Computed values

- clean Co(0001), surface Co atom (bonded to 9 Co, and to N of the adsorbate; level with the adsorbate-free surface's top heavy atom) beside intact adsorbed pyrrole, adsorbate coverage of 1.19 per nm²: RPBE ΔSCF on r2SCAN+rVV10 geometries (remark: its lab check passed, but had no case like this; its calibration, in a metal, may not carry over; about the mean of a spin-split line) core-level Co 2p3/2 binding energy (from the Fermi level, calibrated to one measured line) 778.18 eV
- uncovered (111) face of CoSi2 with a terminal silicon–cobalt–silicon trilayer, surface Co atom (bonded to 7 Si, and to Cl of the adsorbate; 0.5 Å below the adsorbate-free surface's top heavy atom; one of 2 alike) beside reacted SOCl2 (split into OS (on Co and Si) and 2 × Cl (on Co and Si)), adsorbate coverage of 0.91 per nm²: PBEsol ΔSCF on r2SCAN+rVV10 geometries (remark: its lab check passed, but had no case like this; its calibration, in a metal, may not carry over; other products may be lower) core-level Co 2p3/2 binding energy (from the Fermi level, calibrated to one measured line) 778.34 eV